Calculated properties

| Formula | Symmetry | Theory | Remark | Result | experiment |
|---|---|---|---|---|---|
| PtO2 on SnS2 | - | r²SCAN+rVV10 with HSE06 band edges | this method failed a lab check: barrier for holes | barrier height for holes going from SnS$_2$ to PtO$_2$ 0.782 eV | - |
| amorphous Nd0.6Hf0.4O1.7 on 4H-SiC | - | r²SCAN with hybrid band edges | a learned potential made the glass; 4f levels left out | valence band offset (barrier for holes) 2.32 eV | - |
| P63/mmc Lu(10-10) on P63/mmc YCuO2(10-10) | - | r²SCAN+rVV10 | - | smallest cross-interface atomic separation 2.08 Å; interfacial dipole 0.170 eV | - |
| tetragonal NdOBr(001)/cubic BaSnO$_3$(100) interface | - | r²SCAN+rVV10 | - | work of separation 0.458 J/m²; smallest cross-interface atomic separation 2.91 Å; interfacial dipole -1.14 eV | - |
| cubic Al(100)/tetragonal AgGaS$_2$(110) stack, coincidence cell 4 | - | r²SCAN+rVV10 with HSE06 band edges | this method failed a lab check: a barrier's change between two metals on one substrate | n-type Schottky barrier height 0.561 eV; p-type Schottky barrier height 1.71 eV | - |
| film of W$_3$Mn on a-HfSiO$_4$ | - | r²SCAN with HSE06 band edges | a learned potential made the glass; doubtful | p-type Schottky barrier height 4.54 eV | - |
| cubic Au(100)/orthorhombic AlTaO$_4$(010) interface | - | r²SCAN+rVV10 | - | smallest cross-interface atomic separation 2.43 Å; interfacial dipole 0.336 eV | - |
| orthorhombic BaTiO$_3$(010)/cubic GaAs(110) interface | - | r²SCAN+rVV10 | - | work of separation 1.14 J/m²; smallest cross-interface atomic separation 1.97 Å; interfacial dipole -1.69 eV | - |
| Mn$_2$Ga$_3$ | P4/m | r2SCAN meta-GGA | - | net magnetic moment μ 0.00 Bohr magnetons per atom | - |
| cubic TiN(100)/monoclinic MgV$_2$O$_6$(201) stack | - | r²SCAN+rVV10 with HSE06 band edges | this method failed a lab check: a barrier's change between two metals on one substrate | n-type Schottky barrier height 0.449 eV; p-type Schottky barrier height 3.53 eV | - |
| Au on In2AsP(110) | - | r2SCAN meta-GGA | - | energy per unit interface area 0.502 J/m² | - |
| Hf2TiN3 | I4/mmm | r2SCAN meta-GGA | - | volume per atom 11.0 Å^3/atom | - |
| film of Tc$_3$Ti on a-HfO$_2$ | - | r2SCAN meta-GGA | a learned potential made the glass | metal work function after separation from the dielectric 3.97 eV; unrelaxed work of adhesion 2.91 J/m² | - |
| cubic Ti$_3$AlN(110)/rhombohedral Ga$_7$Te$_{10}$(01-12) interface | - | r²SCAN+rVV10 | - | smallest cross-interface atomic separation 2.50 Å; interfacial dipole -1.50 eV | - |
| V2GaC | P63/mmc | r2SCAN meta-GGA | - | crystallographic density D$_x$ 6.48 g/cm3; formation energy ΔE$_{cp}$ relative to the most competing phases -58 meV/atom; E$_{coh}$ 5.54 eV/atom; Fermi-level density of states 0.58 per eV per atom | density = 6.39 g/cm³ (theoretical density from lattice parameters) |
| In$_{0.5}$Al$_{0.5}$As$_{0.9375}$Sb$_{0.0625}$/In$_{0.5}$Al$_{0.5}$As$_{0.75}$Sb$_{0.25}$, coherently strained to (001)-oriented InP | - | HSE06+SOC | - | barrier height for electrons going from In$_{0.5}$Al$_{0.5}$As$_{0.9375}$Sb$_{0.0625}$ to In$_{0.5}$Al$_{0.5}$As$_{0.75}$Sb$_{0.25}$ 0.112 eV; barrier height for holes going from In$_{0.5}$Al$_{0.5}$As$_{0.9375}$Sb$_{0.0625}$ to In$_{0.5}$Al$_{0.5}$As$_{0.75}$Sb$_{0.25}$ -0.256 eV; theoretical E$_g$(In$_{0.5}$Al$_{0.5}$As$_{0.9375}$Sb$_{0.0625}$) 1.27 eV; theoretical E$_g$(In$_{0.5}$Al$_{0.5}$As$_{0.75}$Sb$_{0.25}$) 1.12 eV | - |
| tetragonal NbIr(101)/rhombohedral Ga$_2$O$_3$(01-12) stack, coincidence cell 2 | - | r²SCAN+rVV10 with HSE06 band edges | this method failed a lab check: a barrier's change between two metals on one substrate | n-type Schottky barrier height 0.885 eV; p-type Schottky barrier height 3.75 eV | - |
| MgI$_2$/WTeS heterobilayer | - | HSE06 with r²SCAN's spin-orbit shift | - | theoretical E$_g$(WTeS) 1.65 eV; theoretical E$_g$(MgI$_2$) 4.25 eV | - |
| β-(Al$_{0.625}$Ga$_{0.375}$)$_2$O$_3$/β-Al$_{0.75}$In$_{0.5}$Ga$_{0.75}$O$_3$, coherently strained to (010)-oriented β-Al$_{0.5}$Ga$_{1.5}$O$_3$ | - | a dielectric-dependent hybrid+SOC | - | barrier height for electrons going from β-(Al0.625Ga0.375)2O3 to β-Al0.75In0.5Ga0.75O3 -1.43 eV; theoretical E$_g$(β-(Al0.625Ga0.375)2O3) 6.53 eV; theoretical E$_g$(β-Al$_{0.75}$In$_{0.5}$Ga$_{0.75}$O$_3$) 4.94 eV | - |
| rhombohedral Ga$_2$O$_3$(0001)/trigonal BaMg$_2$Sb$_2$(0001) interface | - | r²SCAN+rVV10 | - | work of separation 2.56 J/m²; smallest cross-interface atomic separation 2.14 Å; interfacial dipole -0.352 eV | - |
| cubic CoAl$_2$O$_4$(110)/cubic Si(110) interface | - | r²SCAN+rVV10 | - | work of separation 1.75 J/m²; smallest cross-interface atomic separation 1.73 Å; interfacial dipole -1.21 eV | - |
| Fe$_5$Ni | P-3m1 | r2SCAN meta-GGA | - | largest atomic magnetic moment 2.96 Bohr magnetons; μ_0M_s 2.44 T; absolute DOS spin polarization at E$_F$ 34 %; energy advantage of parallel spin alignment over the best alternative arrangement 210 meV per magnetic atom | - |
| rhombohedral CrCl$_3$(0001)/hexagonal MoTe$_2$(0001) interface | - | r²SCAN+rVV10 | - | work of separation 0.277 J/m²; smallest cross-interface atomic separation 3.89 Å; interfacial dipole 0.411 eV | - |
| cubic Ta(110)/monoclinic Y$_2$MoO$_6$(010) interface | - | r²SCAN+rVV10 | - | smallest cross-interface atomic separation 1.95 Å; interfacial dipole 0.137 eV | - |